First-principles data

At the PBEsol on rescaled r²SCAN geometries level, a freestanding (112) thin film (t = 0.45 nm) of TaAs [No. 109] (4 atomic planes, top and bottom surfaces differ, upper one terminated by Ta) shows a smearing-broadened DOS(E_F) for an in-gap Fermi level of 0.0715 states/(eV atom).

According to HSE06 on r²SCAN geometries, a Ga atom (bonded to 4 O; 3.68 Å from the defect) at an O vacancy holding two H (charge 0; as two H on metals; the missing O was bonded to 3 In and 1 Ga; nearest metals Ga at 1.7 Å, In at 2.1 Å, In at 2.3 Å, In at 2.6 Å and Zn at 3.4 Å) in amorphous InGaZnO4 (remark: such values missed their lab check; a learned potential made the glass) has a C_Q (e²qQ/h) of ⁷¹Ga of 24.5 MHz.

According to r²SCAN, Ga2O3 [No. 12] (isostructural with β-Ga2O3, a > c > b, 104° between a and c, [10-1] tensile strain under uniaxial stress conditions) has a minimum acoustic wave modulus ρv_min² (7.5% strain in tension) of 31.4 GPa and a minimum acoustic wave modulus ρv_min² (8.8% strain in tension) of 24.9 GPa.

According to ωB97M-V/SMD//B3LYP-D4, the second intermediate in the aqueous cleavage of the Si-N bond of Si(NH2)2(OH)-N(SiH3)2 (a cluster model of silicon nitride) by HF with H3O⁺ (3 further explicit waters, etchant at 1 mol/L, its parts already together, associative path; at this point: adduct) has a WBI of the Si–N bond to the leaving group of 0.71, an IAO charge on the central Si atom of 1.85 e, a leaving N atom charge (IAO) of -1.35 e and a Wiberg bond index of the newly formed Si–F bond of 0.59.

According to transition-state theory on PBE0-D3(BJ) with Lindemann falloff, the gas-phase reaction Al(C2H5)2(CH3O) → AlH(C2H5)(CH3O) + C2H4 (remark: the same calculation in ωB97M-V missed its lab check on main-group rates) has a base-10 logarithm of the reaction rate constant in s⁻¹ at 300 °C in N2 at 100 Pa of -0.7.

At the HSE06 + one-dimensional multiphonon theory level, Pt in an interstitial position in 4H-SiC (total magnetic moment 0 μB for q = 0 and 1 μB for q = -1) (remark: such values missed their lab check badly, and real capture can be far faster) shows an electron capture cross section by direct multiphonon emission at 300 K for the defect in charge state 0 of 4.7e-15 cm², an electron capture cross section by direct multiphonon emission at 150 K for the defect in charge state 0 of 2.9e-15 cm², an electron capture cross section by direct multiphonon emission at 450 K for the defect in charge state 0 of 5.5e-15 cm², a direct multiphonon rate coefficient for electron capture at T = 300 K into the defect with initial charge q = 0 of 9.3e-08 cm³/s and an activation energy of the electron capture cross-section near 300 K, charge state 0 of 0.01 eV.

According to HSE06-D3(BJ)//r²SCAN+rVV10, the reaction Mo(CO)6 → Mo(CO)5* + CO at a full inhibitor layer of 1,2,4-triazole (bound by triazole + NH2* → C2H2N3* + NH3; 3.4 per nm²), less one molecule per cell, on a-Si3N4 with 4.3 NH2/nm² and 4.3 NH/nm² (1.16 nm² supercell) (remark: not checked against measurements; its edge-sharing tetrahedra may be unusually reactive; one patch of a glass that a learned potential made; the slab has a lower form) has an apparent activation energy relative to the separated reactants of 0.85 eV, an activation barrier relative to the adsorbed state of 1.63 eV, a change in transition-state energy due to the inhibitor (inhibited − uninhibited, most favorable site on each) of 0.36 eV, a reaction energy to the adsorbed products, relative to the separated reactants of 0.13 eV and a reaction energy from the separated reactants to the separated products of 0.25 eV.

At the TASK level, a vacant O site near the amorphous HfO2/monolayer WSe2 interface (interface 2, depth 1.5 Å into a-HfO2, 3 hafnium neighbors) (remark: one site in one model; a nearby site is lower; a lower state of another sort isn't counted; a lower structure may be missing; the same calculation in HSE06 missed its lab check) shows an effective correlation energy U for defect charge q = +1 of -0.15 eV.

According to r²SCAN+rVV10, the reaction [C3H7O]* + Mo(CO)6 → [C3H7O]Mo(CO)5* + CO at a full inhibitor layer of isopropanol (bound by iPrOH + OH* → C3H7O* + H2O; 3.6 per nm²), less one molecule per cell, on amorphous Al2O3 with 7.2 OH per nm² (1.11 nm² cell) (remark: one patch of a glass that a learned potential made; the slab has a lower form) has an atoms-in-molecules (AIM) charge of the reacting O atom at the transition state of -1.36 e, an atoms-in-molecules (AIM) charge of the reacting Mo atom at the transition state of 1.45 e and an atoms-in-molecules (AIM) charge of the reacting C atom at the transition state of 1.17 e.

According to PBE0-D3(BJ)//ωB97X-D3(BJ), the gas-phase dissociative electron attachment e⁻ + ZnMe2(NH3) → ZnMe(NH3)⁻ (as loosely held pieces) + CH3 (remark: not checked against measurements) has a thermochemical reaction threshold ΔE(0 K) of 2.35 eV.

At the HSE06 on r²SCAN geometries level, a Ga atom (bonded to 4 O at 1.86 to 1.90 Å) in amorphous InGaZnO_x (In/Ga/Zn molar ratio 3/1/2) (defect-free quenched configuration #5) (remark: such values missed their lab check; a learned potential made the glass) shows a C_Q (e²qQ/h) of ⁷¹Ga of 21.5 MHz.

According to optB88-vdW//rev-vdW-DF2, the Co(CO)2(NO)* fragmentation step giving Co(CO)2* + NO* on a CoSi(100) slab with an Co/Si mixed termination (remark: this method puts whole depositions too far uphill) has a reaction energy at infinite separation of the adsorbed species of -0.01 eV.

At the HSE06 level, BaCu4As2 [No. 166] (cell and coordinates from the r²SCAN meta-GGA) shows a product of bulk resistivity and electron mean free path for current along a, with constant mean free path of 41.0 ×10⁻¹⁶ Ω m², a ρ₀λ product along c (constant mean free path approximation) of 58.2 ×10⁻¹⁶ Ω m² and a ρλ (constant λ, from direction-averaged σ) of 45.5 ×10⁻¹⁶ Ω m².

According to scalar-relativistic r²SCAN, the H–Ge pair (neutral atoms, isolated) (sign convention: + for a positive Ge end, state: lowest found) has an electric dipole moment at an internuclear distance of 1.2 Å of -0.89 D and an electric dipole moment at an internuclear distance of 1.3 Å of -0.64 D.

According to PBEsol ΔSCF on r²SCAN+rVV10 geometries, a C atom (in a molecule with no bond to the surface; bonded to H, O and C) of intact adsorbed butanal on amorphous SiO2 with 4.1 OH per nm² (coverage 0.69 per nm²) (remark: its lab check passed, but had no case like this; one small patch, and a learned potential made the glass; the surface is metastable, as it has a lower form; at best metastable, as a reacted form is lower; less sure, as electrons probably drifted into a level that the hole pulls down) has a C 1s core-electron binding energy (CEBE) from the adsorbate-free substrate's vacuum level on a scale anchored to one measured line of 293.72 eV.

At the r²SCAN+rVV10 on rev-vdW-DF2 geometries level, an ordered monolayer of the phosphonic acid C6H7O3P (R-PO(OH)2 → RPO3H* + ½ H2, R = phenyl) on Mo(110) (clean surface) (remark: this kind of calculation missed its lab check) shows a grafting density giving the lowest per-molecule energy (of 3.58, 4.09 and 4.77) of 4.77 molecules/nm².

According to ωB97M-V//ωB97X-D3(BJ), the gas-phase ion-pair formation e⁻ + PtF5 → PtF4⁺ + F⁻ + e⁻ (remark: not checked against measurements) has a thermochemical reaction threshold ΔE(0 K) of 10.71 eV.

According to r²SCAN, substitutional Mg in Ge (lowest-energy configuration for each charge state) has a charge-state -1 relaxation volume, Fermi level pinned to the valence band edge of 11.0 Å³, a ΔV_rel (q = -1, E_F = E_C) of 3.5 Å³, a ∂E^f/∂ε_biax, (001) plane, tensile ε > 0, q = -1, E_F = VBM of -64 meV/%, a rate of change of the formation energy with uniaxial-stress tensile strain along [110], q = -1, Fermi energy at the valence band edge, lowest value over orientations of -55 meV/% and a maximum strain derivative of the defect formation energy over orientations, uniaxial tension along [110], charge state -1, Fermi level at the VBM of -8 meV/%.

At the rev-vdW-DF2//r²SCAN+rVV10 level, the reaction [C4H9S]* + Ru(EtCp)2 → EtCp* + [C4H9S]Ru(EtCp) (Ru(EtCp)2 = bis(ethylcyclopentadienyl)ruthenium) at a full inhibitor layer of butanethiol (bound by BuSH + OH* → C4H9S* + H2O; 3.3 per nm²), less one molecule per cell, on amorphous HfO2 surface bearing 6.7 OH groups per nm² (1.19 nm² supercell) (remark: not checked against measurements; one patch of a glass that a learned potential made; the separated products may be too high) shows a reaction energy from the separated reactants to the separated products of 2.75 eV.

At the CCSD(T)//ωB97X-D3(BJ) level, the abstraction reaction MoF6 + SiCl3 → MoF5 + SiCl3F in the gas phase (remark: the same calculation in ωB97M-V missed its lab check on transition metals' reaction enthalpies) shows a ΔH_r(T = 298 K) of -295.1 kJ/mol.

At the scalar-relativistic r²SCAN level, the Si–Cl pair (neutral atoms, isolated) (energetically lowest electronic state obtained) shows a HOMO energy at 1.5 Å of -3.15 eV, a HOMO energy at 1.6 Å of -3.38 eV and a HOMO energy at 1.8 Å of -3.85 eV.

At the r²SCAN+rVV10 with PBEsol's Born charges and ε∞ level, perovskite CaTiO3 with 1 Sc for Ti and 1 F for O in 8 formula units (lowest arrangement found, stress-free, space group P1, pseudocubic axes a ≤ b ≤ c, single domain at 0 K and fixed strain) (remark: this method missed its lab check; functionals disagree on how polar it is; the cell is polar, so this may be a frozen ferroelectric's response; r2SCAN+rVV10 overestimates undoped CaTiO3's permittivity) shows an avg. static dielectric constant κ of 165, a zero-frequency relative permittivity along a of 130, a static permittivity in the b direction of 236 and a static dielectric constant along c of 128.

At the HSE06 level, Si on Te's site in rhombohedral Sb2Te3 [R-3m] (on the 3a site with 6 Sb neighbours at a mean 3.17 Å) shows a nearest-neighbour Si–Sb distance, charge state -2 of 2.82 Å and a silicon displacement from the lattice site in the -2 charge state of 0.01 Å.

At the GGA-PBEsol level, La on Al's site in a stack of amorphous Al2O3 between Ru(0001) electrodes (2.8 Å from the electrode's outer plane at interface 1, at a site bonded to 3 O + 2 Ru, 10.5×10¹³ per cm²) (remark: one site in one model; the defect moves or rebonds away from this site; includes another atom's leaving its site) shows a number of electrons transferred from the defect to the electrode (Bader) of 0.10 and a Bader effective charge of the La atom (negative = electrons gained) of 1.95 e.

At the rev-vdW-DF2//r²SCAN+rVV10 level, HCl adsorbed on the hydroxylated (110) surface of rutile SnO2 carrying 4.7 terminal and 4.7 bridging OH per nm² (coverage 0.78 per nm², reacted: split into Cl (unbound) and H (on O), 1 Cl-H bond opened) (remark: not checked against measurements; depends on the slab's thickness; other products may be lower) shows an adsorption energy with surface reaction, referenced to the gas-phase molecule (exothermic negative) of -0.65 eV.

According to GGA-PBEsol, Sb_4/β-Mo2N(001) (bare surface) (energetically best arrangement flat on the substrate) has a shortest intracluster Sb–Sb distance of 2.80 Å, a nearest-neighbour distance to surface N of 2.61 Å, a net Bader charge of the cluster of -0.68 e, a μ_spin(cluster), Hirshfeld of 0.0 μ_B and a metal–support adhesion energy of the whole cluster, with the free cluster held in its adsorbed shape (positive if bound) of 13.08 eV.

According to optB88-vdW//r²SCAN+rVV10, the reaction Hf(OiPr)4 → C12H27HfO4* + H* (by C-H scission; Hf(OiPr)4 = tetraisopropoxohafnium) at a full inhibitor layer of aniline (bound by aniline → C6H6N* + ½ H2; 1.9 per nm²), less one molecule per cell, on bare (0001) face of ruthenium (1.57 nm² supercell) (remark: not checked against measurements) has an apparent activation energy relative to the separated reactants of -1.47 eV, an activation barrier relative to the adsorbed state of 0.92 eV, a change in transition-state energy due to the inhibitor (inhibited − uninhibited, most favorable site on each) of 0.66 eV and a reaction energy to the adsorbed products, relative to the separated reactants of -2.13 eV.

According to r²SCAN+rVV10, wz-AlN with a cation-site Sc concentration of 25% (film orientation (0001), +1% biaxial strain, Al36Sc12N48 simulation cell, one quasi-random structure) (remark: not checked against measurements) has a unit-cell dimension a of 3.252 Å and a lattice parameter c of 4.943 Å.

According to r²SCAN+rVV10, a substrate-free Hf0.5Zr0.5O2 film with a thickness of 8 cation layers, cut parallel to the (011) plane of the polar Pca21 crystal (polar axis c, Hf and Zr in alternate planes, at -3% biaxial strain, with 1 × (OH⁻ added on the positive face and H⁺ added on the negative face) per 35 Å² cell) (remark: not checked against measurements; rough, as the bare film leaves this phase) has a ΔE per surface charge pair added by H2O uptake, vs. the bare slab (negative if favorable) of -0.891 eV.

At the HSE06 level, a Sb-for-N substitution in AlN (lowest-energy configuration for each charge state) (remark: not checked against measurements) shows a formation energy relative to the unstrained crystal at -1.5% hydrostatic volume strain, charge +1, Fermi energy at the valence band edge of 448 meV, a formation energy relative to the unstrained crystal at +1.5% hydrostatic volume strain, charge +1, Fermi energy at the valence band edge of -437 meV, a change in defect formation energy at -2% biaxial strain in the (001) plane for charge state +1, with the Fermi level at the VBM of 942 meV, a change in defect formation energy at +2% biaxial strain in the (001) plane for charge state +1, with the Fermi level at the VBM of -879 meV, a formation enthalpy change of the defect in charge state +1 with uniaxial loading along [100] to -1% strain, preferred orientation, Fermi energy at the valence-band edge of 157 meV and a formation enthalpy change of the defect in charge state +1 with uniaxial loading along [100] to +1% strain, preferred orientation, Fermi energy at the valence-band edge of -160 meV.

According to ωB97X-D3(BJ), gaseous Mo(EtCp)(CO)2(NO)⁻ (doublet, anion of: dicarbonyl(ethylcyclopentadienyl)(nitrosyl)molybdenum) has a bond angle ∠(C–Mo–N) of 96 degrees and a EtCp-Mo-N angle of 122 degrees.

According to rev-vdW-DF2//r²SCAN+rVV10, a full inhibitor layer of thiophene (bound by thiophene → C4H3S* + ½ H2) on bare Cu(111) (1.48 nm² cell, 4.7 molecules per nm²) (remark: r2SCAN+rVV10 missed its lab check on layers' densities and losses; the full layer is unfavourable at 200 °C and 100 Pa) has an average energy change of the reaction per molecule of 0.02 eV and a re-adsorption reaction energy of the least strongly bound molecule of 0.15 eV.